Crystal, Symmetry, System, Method, Remark, Result
alpha-Al2O3, R-3c, "C on O's site next to N on O's site, charge 0, spin 1/2, about C1 symmetry, nucleus: Al with 5 O at 1.86 to 2.02 Å and 1 C at 1.94 Å, 1.94 Å from the atom with the most spin", DD-PBE0 on HSE06 geometries, -, ²⁷Al nuclear quadrupole coupling constant (NQCC) -13.3 MHz; Voronoi atomic spin population ρ 0.005 electrons
AlN, -, "O_N–H_i pair, charge +1, spin 1/2, about Cs symmetry, nucleus: Al with 4 N at 1.88 to 1.90 Å, 3.96 Å from the atom with the most spin, mean of 2 alike", HSE06 hybrid DFT, "this charge is never the stable one; the sign means little, as η is near 1", ²⁷Al nuclear quadrupole coupling constant (NQCC) 2.00 MHz; asymmetry parameter of the electric-field-gradient (EFG) tensor 0.91